1. a-GaZnO (Ga:Zn = 2:1), Ga atom (neighbours O at 1.84, 1.86 and 1.87 Å; H at 1.60 Å; nearest metal Zn at 3.06 Å; 1.6 Å from the defect) at an O vacancy holding one H (charge 0; as H on metal; the missing O was bonded to 2 Ga and 1 Zn; nearest metals Ga at 1.8 Å, Ga at 2.0 Å, Zn at 2.4 Å, Ga at 3.6 Å and Ga at 3.6 Å): HSE06 on r²SCAN geometries (remark: not checked against measurements; a learned potential made the glass; it may ionize in a larger cell; this method's Ga and In couplings were 30 to 70% too small in two measured radicals; the isotropic part lacks core polarization; this form is never the stable one in HSE06) isotropic ⁶⁹Ga hyperfine coupling 696 MHz, principal ⁶⁹Ga hyperfine value (smallest in size) 675 MHz, principal ⁶⁹Ga hyperfine value (middle in size) 675 MHz, principal ⁶⁹Ga hyperfine value (largest in size) 737 MHz